First-principles data

tungsten disilicide (WSi2) (I4/mmm, no. 139), randomly distributed N interstitials, 5.8 for every 100 atomic sites of the perfect crystal; DFT-PBEsol; r.m.s. atomic displacement √⟨u²⟩ relative to the lattice sites: 0.13 Å; largest principal strain against the perfect crystal at equal volume (in any cell, uncertain by up to 2 points): 1.3 %; mean number of silicon neighbours around an interstitial: 2.3; mean number of tungsten neighbours around an interstitial: 1.9